Q: What does GGA-PBEsol give for W-decorated Σ3 (112)[1-10] coherent twin boundary of bcc Mo (1.37 at/nm² of solute) (remark: the same calculation in r2SCAN missed its lab check; the solute's site lies off the boundary plane)?
A: The minimum segregation energy over all sites, relative to the most stable bulk Mo site (negative if bound) is 0.01 eV.